Computed values

Li$_{4}$Sr$_{3}$Ge$_{2}$N$_{6}$ [No. 12] by DFT-r2SCAN -> B$_{0}$ 92 GPa
Au$_{4}$In$_{2}$SnSb [No. 69] by DFT-r2SCAN -> B$_{0}$ 79 GPa
YMg$_{5}$Rh [No. 63] by DFT-r2SCAN -> B$_{0}$ 54 GPa
Fe2O3 [Ia-3] by r2SCAN+U -> B$_{0}$ 202 GPa [measured: Fe2O3 (hematite, R-3c): bulk modulus = 203 GPa (298 K)]
Sc$_{8}$ZrN$_{6}$ [No. 148] by DFT-r2SCAN -> B$_{0}$ 133 GPa
Sr2Pt3AlSi4 [P-4m2] by DFT-r2SCAN -> B$_{0}$ 118 GPa
CrMn$_{3}$N [No. 31] by DFT-r2SCAN -> B$_{0}$ 90 GPa
TiV$_{4}$Mo$_{5}$ [No. 123] by DFT-r2SCAN -> B$_{0}$ 221 GPa